First-principles data

Formula  Symmetry  Case  Theory  Result  measured
3R-NbS2  R3m  -  r2SCAN+D3(BJ)  a 3.332 Å; unit-cell edge length c 18.18 Å; ρ 4.474 g/cm^3; mean nearest-neighbour (NN) spacing 2.472 Å; min. Nb–1NN distance 2.470 Å; distance from Nb to its farthest first-shell neighbor 2.474 Å  a = 3.3, c = 17.92 Å (3R), density 4.4 g/cm³ (rhombohedral, 298 K)
HfRhNiCu  Pmmm  +1.6% biaxial strain in the (001) plane  r²SCAN  a 3.654 Å; unit cell dimension b 3.948 Å; unit-cell edge length c 3.885 Å; ρ 11.96 g/cm^3; mean nearest-neighbour (NN) spacing 2.667 Å; min. Cu–1NN distance 2.667 Å  -
CuSSe$_{2}$SnY  Cc  -  r²SCAN  a 4.099 Å; unit cell dimension b 13.19 Å; unit-cell edge length c 10.63 Å; ρ 5.330 g/cm^3; mean nearest-neighbour (NN) spacing 2.486 Å; β angle of the conventional unit cell 90.05 degrees  -
AlGaN$_{3}$Sc  I4mm  4 GPa  r²SCAN  a 3.038 Å; unit-cell edge length c 12.58 Å; ρ 5.253 g/cm^3; mean nearest-neighbour (NN) spacing 2.021 Å; min. Sc–1NN distance 2.149 Å; distance from Sc to its farthest first-shell neighbor 2.193 Å  -
PtZn$_{2}$  P$\bar{3}$m1  -  r²SCAN  a 2.832 Å; unit-cell edge length c 6.298 Å; ρ 12.37 g/cm^3; mean nearest-neighbour (NN) spacing 2.647 Å  -
Ta6PtSn  Pm-3  -  r²SCAN  a 5.229 Å; ρ 16.25 g/cm^3; mean nearest-neighbour (NN) spacing 2.662 Å  -
BaSrF2  R-3m  +3% biaxial strain in the (0001) plane  r²SCAN  a 4.582 Å; unit-cell edge length c 19.48 Å; ρ 3.698 g/cm^3; mean nearest-neighbour (NN) spacing 2.506 Å; min. Ba–1NN distance 2.772 Å; distance from Ba to its farthest first-shell neighbor 2.772 Å  -
ordered Mg$_{0.5}$Cd$_{0.25}$Zn$_{0.25}$O  R$\bar{3}$m  15 GPa  r²SCAN  a 2.989 Å; unit-cell edge length c 29.73 Å; ρ 6.290 g/cm^3; mean nearest-neighbour (NN) spacing 2.092 Å; min. Zn–1NN distance 2.107 Å; distance from Zn to its farthest first-shell neighbor 2.107 Å  -